Computed values

WRh3 intermetallic (P63/mmc, no. 194), Pb replacing W (Pb_W), site fraction 1/6 by r2SCAN+SOC -> electronic DOS in a window of about ±0.4 eV centered on the Fermi energy 0.703 states/eV per atom
ordered AlP0.2Sb0.8(100) surface (I-4, no. 82), film thickness 19.0 Å by r²SCAN -> conduction band minimum below the vacuum level 4.41 eV
strontium copper oxide SrCu3O4 (P4/mmm, no. 123), neutral missing Sr atom (v_Sr), 32 atoms per supercell by PBEsol+DMFT -> maximum PM-phase persistent d-shell moment 0.606 μ_B, largest instantaneous d-shell moment m_inst 0.926 μ_B
Cr3Al4 intermetallic (I4/mmm, no. 139), (100) face, film thickness 4.5 Å by PET-OMat-S (machine-learned potential) -> surface energy per unit area 2.08 J m⁻²
TiFe4In intermetallic (F-43m, no. 216), W replacing Ti (W_Ti), site fraction 1/4 by PBEsol (remark: doubtful) -> electronic DOS in a window of about ±0.4 eV centered on the Fermi energy 0.826 states/eV per atom, degree of spin polarisation around EF -2.38 %, total magnetic moment per cell 25 μ_B, maximum atom-resolved spin moment 1.807 μ_B
ZrIn2Al intermetallic (I4/mmm, no. 139) by HSE03 -> electronic DOS in a window of about ±0.4 eV centered on the Fermi energy 0.296 states/eV per atom
MnPdNiGa (I-4m2), (100) surface, 9.5 Å film by MGGAC -> net magnetic moment μ 1.19 μB/atom
ordered Ga2P0.5Sb0.5Bi (P-42m, no. 111) by r²SCAN -> density ρ 6.319 g cm⁻³, mean distance to the closest neighbouring atom 2.540 Å, lattice parameter a 6.052 Å, c-axis lattice parameter 6.097 Å, average distance from Bi to its 4 nearest neighbors 2.707 Å, average distance from Sb to its 4 nearest neighbors 2.660 Å